reaction Mo(N(CH3)2)* → Mo* + N(CH3)2* on Si-terminated hexagonal MoSi2(10-11) by rev-vdW-DF2 (remark: the saddle has no imaginary mode on a rigid slab) -> Mo-N separation at the saddle point for the dissociating bond 3.19 Å, q_Bader(ads) at the TS -0.58 e, E_ZPE(TS) − E_ZPE(IS) 0.01 eV
Mo(NH)Br* dissociation to MoBr* + NH* on β-Mo2N(001) (Mo/N termination) by rev-vdW-DF2 (remark: the surface itself rearranges; a much lower path may exist) -> Mo-N separation at the saddle point for the dissociating bond 2.52 Å, abs(ν_imag) at the TS, rigid slab 121 1/cm, q_Bader(ads) at the TS -0.78 e, E_ZPE(TS) − E_ZPE(IS) -0.02 eV